DFT results

| compound | symmetry | theory | E_mix (ref. SrYAuSe3 and SrYAuS3, both P21/m) [meV per atom] |
|---|---|---|---|
| monoclinic Sr2Y2Au2SeS5 | Pm, monoclinic | DFT (PBEsol) | 17.31 |